Simulation summary

Calculations on an ordered monolayer of the alcohol C12H26O (R-OH → RO* + H*, R = dodecyl, H* on a surface anion) on bare β-Ga2O3(010) with optB88-vdW on rev-vdW-DF2 geometries (remark: not checked against measurements; the uncoated surface has a lower, rebuilt form; a small difference, which magnifies errors; at one density or more, includes a rearrangement of the surface) yield a differential reaction energy per molecule from 1.46 to 2.91 molecules/nm² (negative = favorable) of -2.8 eV.